Calculated properties

Calculations on MoTa4Ti (space group C2/m, monoclinic) (+1.5% uniaxial strain along [100]) with r2SCAN meta-GGA yield a N(E) within ~0.2 eV of E_F of 1.246 states/eV per atom, a strain energy of 2.122 meV atom⁻¹ and a uniaxial stress (tension positive) of 2.547 GPa.
Calculations on AlNb3Ru4 (space group Cmmm, orthorhombic) with r2SCAN meta-GGA yield a N(E) within ~0.2 eV of E_F of 0.725 states/eV per atom.
Calculations on AgTi3 (space group P4/mmm, tetragonal) with LDA (VWN) yield a N(E) within ~0.2 eV of E_F of 1.069 states/eV per atom and a Fermi velocity averaged over the Fermi surface of 1.951 10⁵ m/s.
With r2SCAN meta-GGA, we obtain for MoP2 (space group C2/m) (at 9 GPa) a N(E) within ~0.2 eV of E_F of 0.190 states/eV per atom.
With vdW-DF3-opt1, we obtain for MoTa4W (space group P4/mmm, tetragonal) a N(E) within ~0.2 eV of E_F of 0.951 states/eV per atom.
Calculations on IrMo2Rh (space group Pmm2, orthorhombic) with vdW-DF2 yield a N(E) within ~0.2 eV of E_F of 0.733 states/eV per atom and a Fermi velocity averaged over the Fermi surface of 5.324 10⁵ m/s.
Calculations on AgSe2Tl (space group R-3m, rhombohedral) with GGA-PBEsol yield a N(E) within ~0.2 eV of E_F of 0.639 states/eV per atom and a Fermi velocity averaged over the Fermi surface of 5.580 10⁵ m/s.
With GGA-PBEsol, we obtain for LiPt2Ru (space group P4/mmm, tetragonal) a N(E) within ~0.2 eV of E_F of 0.904 states/eV per atom, a Fermi velocity averaged over the Fermi surface of 3.922 10⁵ m/s, a G_Hill of 93.83 GPa, an E_VRH of 229.7 GPa, an elastic stiffness constant C11 of 411.9 GPa and an elastic stiffness constant C12 of 54.81 GPa.